Calculated properties

With LDA, we obtain for Sn6SSe4Te (P3m1) (remark: doubtful: it includes the strain energy of another functional's geometry) a formation energy of -0.42 eV per atom.
With LDA, we obtain for MgHg₂Zn₂Se₅ (I4̄m2, tetragonal) a formation energy of -0.57 eV per atom.
With WC, we obtain for BaCa₈As₆ (R3̄, rhombohedral) (remark: doubtful: it includes the strain energy of another functional's geometry) a formation energy of -1.15 eV per atom.
Calculations on ordered Mo₀.₁₂₅W₀.₈₇₅ (P4/mmm, tetragonal) with PET-OMAD-S (machine-learned potential) yield a formation energy of 0.00 eV per atom.
Calculations on Ta₂TiSi₃C₆ (P3m1, trigonal) with MACE-MPA-0 (machine-learned potential) yield a formation energy of -0.06 eV per atom.
With r²SCAN+D3(BJ), we obtain for PdPt₂TeS₄Se (P1, triclinic) a formation energy of -0.41 eV per atom.
Calculations on Zn2Ga2Sn (P-3m1) with HSE06 (remark: doubtful: it relaxed to a cell whose proportions differ from the given one's by over 8%) yield a formation energy of 0.12 eV per atom.
With GGA-PBEsol, we obtain for WTiZr₂S₈ (C2/m, monoclinic) a formation energy of -1.25 eV per atom.
With r²SCAN+SOC, we obtain for SrBiS₂Cl (C2/m, monoclinic) (remark: doubtful: it includes the strain energy of another functional's geometry) a formation energy of -1.47 eV per atom.
Calculations on Rh2PdAuNi4Ge4 (I4mm) with SCAN (remark: doubtful: it includes the strain energy of another functional's geometry) yield a formation energy of -0.41 eV per atom.
With optPBE-vdW, we obtain for LaNi₂Ga₂ (I4/mmm, tetragonal) a formation energy of -0.55 eV per atom.
Calculations on ScIr₂AgB₂ (Cmmm, orthorhombic) with HSE06 yield a formation energy of -0.33 eV per atom.
Calculations on InGe₂Te₃ (P3̄m1, trigonal) with LDA (remark: doubtful: it includes the strain energy of another functional's geometry) yield a formation energy of -0.14 eV per atom.
With LDA, we obtain for AgZnAlSe₃ (Cm, monoclinic) a formation energy of -0.60 eV per atom.
With r²SCAN+rVV10, we obtain for SrCa₂LaNi (P4/mmm, tetragonal) (remark: doubtful: it includes the strain energy of another functional's geometry) a formation energy of -0.05 eV per atom.
Calculations on Fe₉AlZn₂ (P3̄m1, trigonal) with MACE-MPA-0 (machine-learned potential) yield a formation energy of -0.03 eV per atom.